## Y2PdAg (P21/m)
r²SCAN results
ε2^inter(3 eV): 5.6
ε2^inter(5 eV): 5.2

## Lu2Sc3S6 (C2/m)
r²SCAN results
ε2^inter(0.5 eV): 4.4
ε2^inter(0.75 eV): 19
ε2^inter(1 eV): 9.2
ε2^inter(1.25 eV): 4.5
ε2^inter(1.5 eV): 2.4
ε2^inter(2 eV): 1.8

## Ca2AgAu7 (P-4m2)
r²SCAN results
ε2^inter(0.5 eV): 71
ε2^inter(0.75 eV): 36
ε2^inter(1 eV): 20
ε2^inter(1.25 eV): 16
ε2^inter(1.5 eV): 15
ε2^inter(2 eV): 9.2

## VS (P-6m2)
r²SCAN results
ε2^inter(0.5 eV): 37
ε2^inter(0.75 eV): 33
ε2^inter(1 eV): 31
ε2^inter(1.25 eV): 18
ε2^inter(1.5 eV): 17
ε2^inter(2 eV): 20

## NiRhGa2 (P4/mmm)
r²SCAN results
ε2^inter(3 eV): 12
ε2^inter(5 eV): 7.1

## Hf3Ru4Ga (R-3m)
r²SCAN results
ε2^inter(3 eV): 21
ε2^inter(5 eV): 14

## LaPdCd2 (Cmcm)
r²SCAN results
ε2^inter(0.5 eV): 46
ε2^inter(0.75 eV): 32
ε2^inter(1 eV): 27
ε2^inter(1.25 eV): 24
ε2^inter(1.5 eV): 22
ε2^inter(2 eV): 24

## Nb14MoAl (P4/mmm)
r²SCAN results
ε2^inter(3 eV): 18
ε2^inter(5 eV): 17

## BaSbP (P21/m)
r2SCAN+rVV10 results
ε2^inter(3 eV): 6.3
ε2^inter(5 eV): 7.0

## Mg2Ni7Al12 (P-6)
r²SCAN results
ε2^inter(3 eV): 18
ε2^inter(5 eV): 9.3

## Y3Cu2B2N3 (I4/mmm)
r²SCAN results
ε2^inter(3 eV): 9.0
ε2^inter(5 eV): 4.4

## Y2RuGa3 (P63/mmc)
r²SCAN results
ε2^inter(0.5 eV): 26
ε2^inter(0.75 eV): 21
ε2^inter(1 eV): 42
ε2^inter(1.25 eV): 39
ε2^inter(1.5 eV): 24
ε2^inter(2 eV): 19